We ran DFT-r2SCAN on YMgPt6 in #123 and found that its ΔHf is -0.83 eV/atom.
When Pu3BiH3 in Pm-3n is calculated with DFT-r2SCAN, the ΔHf is -0.65 eV/atom.
When Ba12Au5In in #71 is calculated with DFT-r2SCAN, the ΔHf is -0.52 eV/atom.
When Ag(PF6)2 in #2 is calculated with r2SCAN+rVV10, the ΔHf is -2.51 eV/atom.